When an O atom (neighbours In at 2.17 Å (which has 6 O), In at 2.20 Å (6 O), In at 2.35 Å (6 O), In at 2.36 Å (5 O); 3.47 Å from the defect) at an O vacancy holding one H (charge -1; as H on metal; the missing O was bonded to 4 In; nearest metals In at 1.8 Å, In at 2.0 Å, In at 2.6 Å, In at 2.8 Å and In at 3.4 Å) in amorphous mixed oxide of indium, gallium and zinc in the atomic proportions 4:1:1 is calculated with r2SCAN ΔSCF (remark: not checked against measurements; a learned potential made the glass; it may ionize in a larger cell; metals trap two of the electrons, and in HSE06 such forms are almost never as stable as charge +1; without the cell's charged background, about 0.2 eV higher per unit of positive charge), the O 1s core-level binding energy shift relative to the O average in the defect-free film is -0.37 eV.

When an O atom (bonded to 4 Al at 1.78 to 1.95 Å; 3.3 Å into the amorphous Al2O3 from the electrode's outer plane) in a stack of W(110)/a-Al<sub>2</sub>O<sub>3</sub>/W(110) (+6.2 O/nm²) is calculated with PBEsol ΔSCF on r2SCAN geometries (remark: atoms' shifts narrowly missed their lab check; one small model of the interface; the stack has a lower, rebuilt form; the shift's zero is unsure by a few tenths of an eV), the O 1s binding energy shift relative to the average in amorphous Al<sub>2</sub>O<sub>3</sub> at 3 to 5.5 Å from the metal is 0.38 eV, the initial-state component of the O 1s BE shift (vs. mean BE 3–5.5 Å from the metal in a-Al<sub>2</sub>O<sub>3</sub>) is 0.62 eV and the electronic relaxation contribution to the O 1s BE shift vs. the average over oxygen atoms 3 to 5.5 Å from the metal in amorphous Al<sub>2</sub>O<sub>3</sub> is -0.24 eV.

When an O atom (bonded to 1 Si at 1.58 Å and 1 Ga at 1.81 Å with an angle of 133°; 2.9 Å from the defect's centre; 3.2 Å into the amorphous SiO2 from the interface at the N face (000-1) of GaN) at interstitial H (charge -1; 4.0 Å into the amorphous SiO2 from the interface at the N face (000-1) of GaN) in a stack of SiO<sub>2</sub> on polar GaN surfaces is calculated with PBEsol ΔSCF on HSE06 geometries (remark: atoms' shifts narrowly missed their lab check; one small model of the interface; atoms move off their sites; not converged with the cell's size), the defect-induced shift in the O 1s binding energy of the same atom is -0.54 eV and the ΔE<sub>B</sub>^initial(O 1s) vs. the same atom without the defect is -0.69 eV.

When an O atom (bonded to 2 Si at 1.62 Å with an angle of 158°; 5.4 Å into the amorphous SiO2 from the interface) in a stack of SiO<sub>2</sub> on strain-free, (001)-oriented Si<sub>0.25</sub>Ge<sub>0.75</sub> is calculated with PBEsol ΔSCF on HSE06 geometries (remark: atoms' shifts narrowly missed their lab check; one small model of the interface; the alloy is an ordered stand-in), the E<sub>B</sub> − ⟨E<sub>B</sub>⟩ for O 1s (average taken inside the amorphous SiO<sub>2</sub>) is 0.18 eV, the O 1s binding-energy shift in the initial-state approximation, referenced to the mean line inside the amorphous SiO<sub>2</sub> layer is 0.17 eV and the screening contribution to the O 1s binding energy shift relative to the average in the amorphous SiO<sub>2</sub> interior is 0.01 eV.

When an O atom (neighbours Ga at 1.87 Å (which has 4 O), Ga at 1.89 Å (4 O), Ga at 2.04 Å (4 O); 2.21 Å from the defect) at an O vacancy holding two H (charge 0; as two H on metals; the missing O was bonded to 2 In and 2 Ga; nearest metals Ga at 1.8 Å, In at 2.1 Å, Ga at 2.4 Å, In at 2.5 Å and In at 3.6 Å) in melt-quenched amorphous InGaZnO<sub>4</sub> (quench rate 270 K/ps) is calculated with LAK ΔSCF on r2SCAN geometries (remark: not checked against measurements; a learned potential made the glass), the O 1s core-level binding energy shift relative to the O average in the defect-free film is 0.64 eV.

We ran r2SCAN ΔSCF on HSE06 geometries on an O atom (bonded to 3 Hf at 2.13 to 2.20 Å and 1 In at 2.27 Å; 2.3 Å into the amorphous HfO2 from the interface) in a stack of HfO<sub>2</sub>/In-terminated InP(001) (remark: atoms' shifts narrowly missed their lab check; one small model of the interface) and found that its E<sub>B</sub> − ⟨E<sub>B</sub>⟩ for O 1s (average taken inside the amorphous HfO<sub>2</sub>) is -0.31 eV.

We ran r2SCAN ΔSCF on an O atom (bonded to 1 Al at 1.87 Å and 2 Hf at 2.10 to 2.11 Å; bonded to the added Al; 2.0 Å into the amorphous HfO2 from the electrode's outer plane) at Al on Ti's site (in the electrode's outer plane) in a stack of Ti<sub>3</sub>AlC(001)/a-HfO<sub>2</sub>/Ti<sub>3</sub>AlC(001) stack (remark: atoms' shifts narrowly missed their lab check; one small model of the interface; the stack's own moments are left out; the shift's zero is unsure by a few tenths of an eV) and found that its ΔE<sub>B</sub>(O 1s) relative to the mean E<sub>B</sub> 3 to 5.5 Å from the metal in amorphous HfO<sub>2</sub> without the defect is -0.01 eV.

When an O atom (bonded to O and Si of the surface) of reacted atomic O (turned into HO2 (with OH from the slab, on Si)) on α-SiO<sub>2</sub>(0001) (quartz) with 9.7 geminal Si–OH groups per nm² (at a coverage of 0.70/nm²) is calculated with HSE06 ΔSCF on r2SCAN+rVV10 geometries (remark: not checked against measurements; other products may be lower; less sure, as electrons probably drifted into a level that the hole pulls down), the O 1s core-level shift with respect to O bound to 2 H atoms in gaseous H<sub>2</sub>O is -0.62 eV.

When an O atom (bonded to 1 P at 1.61 Å and 1 Si at 1.62 Å with an angle of 143°; bonded to the added P; 4.2 Å into the amorphous SiO2 from the interface) at a Si dangling bond (backed by three O) with P in place of the Si (charge 0; 3.1 Å into the amorphous SiO2 from the interface) in a stack of SiO<sub>2</sub> film on the Si(001) substrate is calculated with r2SCAN ΔSCF on HSE06 geometries (remark: atoms' shifts narrowly missed their lab check; one small model of the interface), the O 1s binding energy shift relative to the average inside the defect-free amorphous SiO<sub>2</sub> is -0.22 eV.

When an O atom (neighbours Zn at 1.95 Å (which has 3 O), Zn at 1.98 Å (4 O), In at 2.09 Å (5 O), In at 2.13 Å (6 O); 2.78 Å from the defect) at an O vacancy (charge 0; the missing O was bonded to 2 In and 2 Zn; nearest metals Zn at 1.6 Å, In at 2.0 Å, Zn at 2.2 Å, In at 2.6 Å and Zn at 2.7 Å) in amorphous indium-zinc oxide (1:3 In:Zn) is calculated with HSE06 ΔSCF on r2SCAN geometries (remark: not checked against measurements; a learned potential made the glass; it may ionize in a larger cell), the O 1s core-level binding energy shift relative to the O average in the defect-free film is -0.41 eV.

We ran HSE06 ΔSCF on r2SCAN+rVV10 geometries on an O atom (bonded to 2 Si of the surface) of reacted MeSO3H (split into CH4O2S (with no bond to the surface) and O (on Si)) on Si(100)-(2×1), with one OH and one H on each dimer, and every OH on the same side of the row (coverage 0.85 per nm²) (remark: not checked against measurements; other products may be lower) and found that its O 1s BE shift (ref. S-bonded O in MeSO3H gas) is -2.76 eV.

We ran PBEsol ΔSCF on r2SCAN geometries on an O atom (bonded to 3 Al at 1.95 to 2.02 Å and 2 Mo at 2.41 to 2.50 Å; 2.7 Å from the defect's centre; 2.2 Å into the amorphous Al2O3 from the electrode's outer plane) at an O vacancy (1.2 Å outside the electrode's outer plane) in a stack of Mo(110)/a-Al<sub>2</sub>O<sub>3</sub>/Mo(110) (+6.2 O/nm²) (remark: atoms' shifts narrowly missed their lab check; one small model of the interface; the stack has a lower, rebuilt form; the shift's zero is unsure by a few tenths of an eV) and found that its ΔE<sub>B</sub>(O 1s) relative to the mean E<sub>B</sub> 3 to 5.5 Å from the metal in amorphous Al<sub>2</sub>O<sub>3</sub> without the defect is -1.19 eV, its frozen-orbital (initial-state) contribution to the O 1s BE shift relative to the mean line of defect-free amorphous Al<sub>2</sub>O<sub>3</sub> at 3–5.5 Å from the metal is 0.03 eV and its core-hole screening contribution to the O 1s binding energy shift, referenced to the average over sites 3–5.5 Å from the metal in defect-free a-Al<sub>2</sub>O<sub>3</sub> is -1.22 eV.

When an O atom (neighbours Ga at 2.03 Å (which has 5 O), Zn at 2.07 Å (4 O), In at 2.13 Å (6 O), In at 2.25 Å (5 O); 2.52 Å from the defect) at an O vacancy holding two H (charge 0; as two H on metals; the missing O was bonded to 2 In and 1 Ga; nearest metals Ga at 1.8 Å, In at 2.1 Å, Zn at 3.0 Å, In at 3.2 Å and Zn at 3.4 Å) in amorphous mixed oxide of indium, gallium and zinc in the atomic proportions 5:1:6 is calculated with r2SCAN ΔSCF (remark: not checked against measurements; a learned potential made the glass; includes a lasting rearrangement of the glass), the O 1s core-level binding energy shift relative to the O average in the defect-free film is -0.47 eV.

When an O atom (bonded to C, and to Al of the surface) of intact adsorbed CF3COOH on clean α-Al<sub>2</sub>O<sub>3</sub>(0001) surface (at a coverage of 0.73/nm²) is calculated with r2SCAN ΔSCF on r2SCAN+rVV10 geometries (remark: not checked against measurements; at best metastable, as a reacted form is lower; a bond of the surface opens), the O 1s XPS chemical shift referenced to the O atom bonded to C in the free CF<sub>3</sub>COOH molecule is -2.91 eV, the O 1s BE shift, initial-state part (reference: O bonded to C in gas-phase CF<sub>3</sub>COOH) is -1.59 eV and the final-state effect on the O 1s core-electron binding energy shift from O bonded to C in gaseous CF<sub>3</sub>COOH is -1.32 eV.

We ran r2SCAN ΔSCF on HSE06 geometries on an O atom (bonded to 1 Ga at 1.89 Å, 1 Zn at 1.90 Å and 2 In at 2.24 to 2.38 Å; 6.4 Å into the amorphous InGaZnO4 from the interface) in a stack of amorphous HfO2 on amorphous InGaZnO4 (remark: atoms' shifts narrowly missed their lab check; one small model of the interface) and found that its E<sub>B</sub> − ⟨E<sub>B</sub>⟩ for O 1s (average taken inside the amorphous InGaZnO<sub>4</sub>) is 0.48 eV.

We ran RPBE ΔSCF on r2SCAN+rVV10 geometries on an O atom (bonded to C, and to Mo of the surface) of intact adsorbed tricarbonyl(1,3-cyclohexadiene)ruthenium on bare Mo(110) surface (at a coverage of 0.89/nm²) (remark: not checked against measurements) and found that its core-level O 1s binding-energy shift (relative to O bonded to C in gaseous Ru(chd)(CO)3, after adding the adsorbate-free surface's work function) is -3.81 eV.

When an O atom (bonded to 3 Al at 1.78 to 2.00 Å; 6.4 Å from the defect's centre; 5.0 Å into the amorphous Al2O3 from the interface at the Ga face (0001) of Al0.25Ga0.75N) at an O vacancy (charge 0; 3.2 Å into the amorphous Al2O3 from the interface at the N face (000-1) of Al0.25Ga0.75N) in a stack of Al<sub>2</sub>O<sub>3</sub> on (0001)-oriented Al<sub>0.25</sub>Ga<sub>0.75</sub>N is calculated with r2SCAN ΔSCF on HSE06 geometries (remark: atoms' shifts narrowly missed their lab check; one small model of the interface; the glass has partly ordered), the O 1s binding energy shift relative to the average inside the defect-free amorphous Al<sub>2</sub>O<sub>3</sub> is -0.33 eV.

We ran HSE06 ΔSCF on r2SCAN geometries on an O atom (neighbours Ga at 1.84 Å (which has 3 O), Ga at 1.87 Å (4 O), Zn at 1.97 Å (5 O); 2.88 Å from the defect) at an O vacancy holding two H (charge 0; as two H on metals; the missing O was bonded to 1 In, 1 Ga and 1 Zn; nearest metals Ga at 2.2 Å, Zn at 2.2 Å, In at 2.3 Å, Zn at 3.3 Å and Zn at 3.5 Å) in amorphous In-Ga-Zn oxide (In:Ga:Zn = 1:3:6) (remark: not checked against measurements; a learned potential made the glass) and found that its O 1s core-level binding energy shift relative to the O average in the defect-free film is 0.27 eV.

We ran r2SCAN ΔSCF on an O atom (of a hydroxyl; neighbours In at 2.19 Å (which has 5 O), In at 2.34 Å (6 O), In at 2.37 Å (6 O); H at 0.992 Å; 0.99 Å from the defect) at interstitial H (charge -1; as a hydroxyl; nearest metals In at 2.6 Å, In at 2.7 Å, In at 3.0 Å, In at 3.2 Å and In at 3.2 Å) in In<sub>2</sub>O<sub>3</sub> with an amorphous structure (remark: a learned potential made the glass; it may ionize in a larger cell; metals trap two of the electrons, and in HSE06 such forms are almost never as stable as charge +1; includes a lasting rearrangement of the glass; without the cell's charged background, about 0.2 eV higher per unit of positive charge) and found that its O 1s core-level binding energy shift relative to the O average in the defect-free film is 1.56 eV.

When an O atom (bonded to 3 Al at 1.79 to 1.82 Å; 4.4 Å from the defect's centre; 0.8 Å into the amorphous Al2O3 from the interface) at an O vacancy (charge 0; 5.1 Å into the amorphous Al2O3 from the interface) in a stack of bilayer of a-Al<sub>2</sub>O<sub>3</sub> on top of a-InGaZnO<sub>4</sub> is calculated with PBEsol ΔSCF on HSE06 geometries (remark: atoms' shifts narrowly missed their lab check; one small model of the interface; the band offset between the layers probably has the wrong sign), the O 1s binding energy shift relative to the average inside the defect-free amorphous InGaZnO<sub>4</sub> is 0.61 eV, the initial-state O 1s CLS vs. the mean line of the defect-free a-InGaZnO<sub>4</sub> interior is -0.64 eV and the core-hole screening part of the oxygen 1s XPS peak shift from the mean position inside the defect-free amorphous InGaZnO<sub>4</sub> layer is 1.25 eV.

We ran PBEsol ΔSCF on r2SCAN+rVV10 geometries on an O atom (bonded to C, and to Hf of the surface; accepting an H bond from O) of intact adsorbed acetylacetone (enol) on hydroxylated monoclinic HfO2(-111), with 2.3 terminal OH and 2.3 bridging OH per nm² (coverage 0.76 per nm²) (remark: not checked against measurements; at best metastable, as a reacted form is lower; a bond of the surface opens) and found that its O 1s core-electron binding energy (CEBE) shift referenced to O attached to C in an isolated Hacac molecule is -1.05 eV.

We ran HSE06 ΔSCF on an O atom (bonded to 1 Al at 1.82 Å and 2 In at 2.11 to 2.17 Å; 0.8 Å into the amorphous Al2O3 from the interface) in a stack of Al<sub>2</sub>O<sub>3</sub>/In-terminated InP(001) (remark: atoms' shifts narrowly missed their lab check; one small model of the interface) and found that its E<sub>B</sub> − ⟨E<sub>B</sub>⟩ for O 1s (average taken inside the amorphous Al<sub>2</sub>O<sub>3</sub>) is -0.42 eV.

We ran PBEsol ΔSCF on HSE06 geometries on an O atom (bonded to 1 Si at 1.67 Å, 1 Zr at 2.03 Å and 1 Hf at 2.32 Å; 2.0 Å from the defect's centre; 0.1 Å into the amorphous SiO2 from the interface) at an O vacancy (charge 0; 0.3 Å into the orthorhombic Hf0.5Zr0.5O2 from the interface) in a stack of orthorhombic Hf0.5Zr0.5O2(100) on amorphous SiO2 (remark: atoms' shifts narrowly missed their lab check; one small model of the interface; the alloy is an ordered stand-in) and found that its defect-induced shift in the O 1s binding energy of the same atom is -0.31 eV, its ΔE<sub>B</sub>^initial(O 1s) vs. the same atom without the defect is 0.00 eV and its core-hole screening contribution to the O 1s shift with respect to the same atom in the absence of the defect is -0.31 eV.

When an O atom (neighbours Zn at 1.90 Å (which has 4 O), In at 2.13 Å (5 O), In at 2.15 Å (6 O); 2.57 Å from the defect) at interstitial H (charge -1; as H on metal; nearest metals Zn at 1.6 Å, In at 2.1 Å, In at 2.9 Å, In at 3.0 Å and In at 3.1 Å) in amorphous mixed oxide of indium, gallium and zinc in the atomic proportions 4:2:3 is calculated with LAK ΔSCF on r2SCAN geometries (remark: not checked against measurements; a learned potential made the glass; usually not the lowest form at this charge; without the cell's charged background, about 0.2 eV higher per unit of positive charge), the O 1s core-level binding energy shift relative to the O average in the defect-free film is -0.94 eV.